rev-vdW-DF2 predicts that BH<sub>3</sub>* → BH<sub>2</sub>* + H* on acac-precovered Ir(111) (1.9 acac/nm²) (1.61 nm² cell, acac: acetylacetonate) (remark: the saddle is mainly another motion than the bond's breaking; further bonds break past the saddle) has a B-H distance in the transition state (breaking bond) of 1.37 Å, a magnitude of the transition state's imaginary frequency (rigid slab) of 356 cm-1, a net Bader charge on the adsorbate in the transition state of -0.02 e and a zero-point correction to the forward barrier of -0.02 eV.

rev-vdW-DF2 gives the reaction BH3* → BH2* + H* on Ru(0001) precovered with 6.9 Cl per nm² (1.02 nm² cell) (remark: the saddle has no imaginary mode on a rigid slab; the saddle is mainly another motion than the bond's breaking) a B-H distance in the transition state (breaking bond) of 1.36 Å, a net Bader charge on the adsorbate in the transition state of -0.20 e and a zero-point correction to the forward barrier of -0.02 eV.